Calculated properties

compound, space group, system, functional, density of states within about 0.4 eV of the Fermi level [states/eV per atom]
cubic Pd12V, "Im-3, cubic", "platinum substituting for palladium, Pt doping level: 8.33%", PBEsol, 1.207